ωB97M-V/SMD//B3LYP-D4 predicts that the aqueous cleavage of the In-O bond of In(OH)2(H2O)-OSn(OH)3 (a cluster model of an oxide of In, Ga, Zn or Sn, such as IGZO or ITO) by HF with H3O⁺ (microsolvated by 3 additional H2O, c(preassociated etchant) = 1 mol/L, entering ligand first adds to the metal center) (remark: this method missed its lab check; the change with temperature is unreliable; the metal has fewer neighbors than in many solids, so may react far more easily than its film; the metal may hold too few waters; ωB97M-V's barriers on metals are below measured ones; forms with a further bridge, which can be much lower, were left out) has a Gibbs energy barrier at 80 °C (largest rise from the reactants or any minimum reached first) of 46.4 kJ/mol and a log10 of the Eyring rate per bond in s⁻¹ (80 °C, 1 mol/L of preassociated etchant) of 6.0.
r2SCAN+rVV10 gives a 2-atom Sn nanocluster on a single-layer 1T-PtSe$_2$ nanosheet (no reaction with the surface) (remark: this method missed its lab check) an energy of the heaped or upright form less the flat-lying form of 0.86 eV.
PBEsol ΔSCF on r2SCAN+rVV10 geometries gives a surface Al atom (bonded to 3 O, and to C of the adsorbate; 0.1 Å below the adsorbate-free surface's top heavy atom) beside reacted InMe3 (split into C2H6In (on O) and CH3 (on Al)) on clean amorphous Al$_2$O$_3$ surface (surface coverage 0.90 nm⁻²) (remark: its lab check passed, but had no case like this; one small patch, and a learned potential made the glass; its calibration, in a metal, may not carry over; other products may be lower) a core-level Al 2p3/2 binding energy (from the vacuum level of the adsorbate-free surface, calibrated to one measured line) of 78.92 eV.
r2SCAN+rVV10 gives antipolar Pbca ZrO$_2$ co-doped with 6.25% Al on the cation sublattice and 3.12% Cl on the anion sublattice (no applied stress, one SQS realization with cell contents Zr$_{30}$Al$_2$O$_{62}$Cl$_2$) an effective coordination number of Al of 4.2, a mean bond length of Al of 1.855 Å, an effective coordination number of Zr of 6.6, a mean bond length of Zr of 2.148 Å, an effective coordination number of O of 3.3 and a mean bond length of O of 2.122 Å.
HSE06 gives vanadium (V, which isn't a vacancy) on Al's site in wurtzite AlN (P63mc) (net spin 2 μB at charge 0 and 3 μB at charge -1) (remark: from an extrapolated curve; such barriers missed their lab check, and real ones can be far lower) a classical capture barrier from the configuration-coordinate curves (electron capture at charge 0) of 0.01 eV.
r2SCAN+rVV10 + harmonic transition-state theory on rescaled r2SCAN geometries and vibrations gives H migration by the interstitial mechanism in NbB2 (P6/mmm) (no tunneling, in the slowest direction, along [001]) (remark: not checked against measurements; the real crystal is probably full of vacancies, unlike this ideal one; most of the impurity would be trapped at vacancies, so a measured diffusivity would be lower) a log10 of the diffusivity in m²/s (100 °C) of -22.2, a log10 of the diffusivity in m²/s (400 °C) of -14.9, a log10 of the diffusivity in m²/s (800 °C) of -11.5, an activation energy of diffusion (Arrhenius slope at 400 °C) of 1.22 eV and a log10 of the diffusion prefactor D0 in m²/s (400 °C) of -5.8.
r2SCAN gives α-Ga$_2$O$_3$ (R-3c) doped with F on 2.08% of the O sites (1.3×10²¹ cm⁻³) (periodic array of neutral dopants, at the undoped r2SCAN lattice, site symmetry 2) (remark: not checked against measurements) a mean nearest-neighbor distance of F of 2.151 Å, a shortest nearest-neighbor distance of F of 2.022 Å, a longest nearest-neighbor distance of F of 2.281 Å, a displacement of F from the lattice site of 0.13 Å and a mean nearest-neighbor distance of the replaced atom in the undoped host of 1.999 Å.
rev-vdW-DF2 predicts that the band of the Hf-F stretch of F bonded to Hf and Mo (mixed with the Hf-F stretch of F bonded to two Hf; the 3rd highest in wavenumber of 3 such; one mode per cell) at the reacting site after the step MoF6 → MoF5* + F* on clean monoclinic HfO$_2$($\bar{1}$11) surface (1.3 nm² supercell) (remark: such values missed their lab check in r2SCAN+rVV10; other bonds also changed, which the equation doesn't show; the product may have lower forms; less sure, as it couples to atoms that were held) has a harmonic wavenumber of 410 cm-1.
LAK on r2SCAN geometries gives a Ga atom (neighbours O at 1.81, 1.85, 1.85 and 1.94 Å; nearest metal In at 3.05 Å; 2.7 Å from the defect) at interstitial H (charge +1; as a hydroxyl; nearest metals Ga at 2.5 Å, In at 2.6 Å, Ga at 2.7 Å, In at 2.9 Å and Ga at 2.9 Å) in amorphous indium gallium zinc oxide with an atomic ratio of In:Ga:Zn = 2:3:1 (remark: such values missed their lab check; a learned potential made the glass) a quadrupole coupling C_Q of ⁷¹Ga of 19.0 MHz and a field-gradient asymmetry η of 0.48.
PBEsol on rescaled r2SCAN geometries predicts that the B interstitial (B$_\text{i}$) in titanium disilicide (Cmcm, No. 63) (in equilibrium with B$_2$H$_6$ and H$_2$ at 1 bar each, compound phases excluded) (remark: not checked against measurements) has a log10 of the solubility in B atoms per host atom (100 °C) of -24.8, a log10 of the solubility in B atoms per host atom (400 °C) of -11.8 and a log10 of the solubility in B atoms per host atom (800 °C) of -5.6.
ωB97M-V/SMD//B3LYP-D4 predicts that the Hf-O bond-breaking step in wet etching of HfO$_2$ (modeled by the Hf(OH)$_3$-OHf(OH)$_3$ cluster) by liquid water (pure-water hydrolysis, 4 explicit water molecules added) (remark: this method missed its lab check; includes the metal's uptake of water; the metal may hold too few waters; forms with a further bridge, which can be much lower, were left out) has a Gibbs energy of the reactant complex relative to the separated reactants (25 °C) of -120.3 kJ/mol, a Gibbs energy of the transition state relative to the separated reactants (Hf-O breaks, 25 °C) of -63.4 kJ/mol and a Gibbs energy of the product complex relative to the separated reactants (25 °C) of -93.3 kJ/mol.
HSE06 on r2SCAN geometries gives an O atom (of a hydroxyl; neighbours In at 2.15 Å (which has 5 O), In at 2.30 Å (7 O), In at 2.56 Å (7 O); H at 0.967 Å; 0.97 Å from the defect) at interstitial H (charge -1; as a hydroxyl; nearest metals In at 2.6 Å, In at 2.6 Å, Ga at 2.8 Å, Ga at 2.9 Å and In at 2.9 Å) in amorphous In-Ga oxide (In:Ga = 2:1) (remark: such values missed their lab check; a learned potential made the glass; it may ionize in a larger cell; metals trap two of the electrons, and in HSE06 such forms are almost never as stable as charge +1; includes a lasting rearrangement of the glass) a quadrupole coupling C_Q of ¹⁷O of -6.41 MHz and a field-gradient asymmetry η of 0.60.